| crystal | space group | system | method | result |
|---|---|---|---|---|
| In2Sb2Se3Te3 | P1 | 2D sheet, layer count 2 | PBEsol+D3(BJ) | electronic density of states near the Fermi level (within about 0.2 eV) 0.294 states/eV per atom |
| Ta8Au | I4/mmm | - | PET-OMAD-S (machine-learned potential) | isotropic shear modulus μ (Hill approximation) 49.36 GPa; Hill-averaged Young's modulus 136.3 GPa; elastic modulus C11 234.7 GPa; elastic modulus C12 167.1 GPa; elastic modulus C13 169.5 GPa; elastic modulus C33 232.8 GPa |